Simulation summary

Compound, Space group, System, Theory, Calculated band gap [eV]
Pb3Sn2S3Se2, I4mm, "(110) surface, 5.9 Å film", WC, 1.41
Ti6Sn2O (111), Fm-3m, 14.3-Å-thick slab, HSE06, 0.00
RhPtCu2, R3m, "(11-20) surface, 5.3 Å film", r2SCAN, 0.00
Ir2CoZn, P4mm, "(110) surface, 7.6 Å film", PBEsol+DMFT, 0.00
Cd3S2Te (010), Imm2, 19.3-Å-thick slab, HSE06, 1.61
Sc2AsTe, P63/mmc, -, r2SCAN, 0.00
YCo2Ga2 (100), P4/nmm, 4.0-Å-thick slab, r2SCAN, 0.00
YRuSn2 (001), Cmcm, 3.7-Å-thick slab, r2SCAN, 0.00
CrPO5, P4/n, -, HSE06, 3.36
Ra2SH2, I4/mmm, -, HSE06, 3.19
CdHg3Se2S2, Cmm2, -, PBE0-1/3, 1.64
Ca3PbCu4As4F4, I4mm, -, r2SCAN, 0.00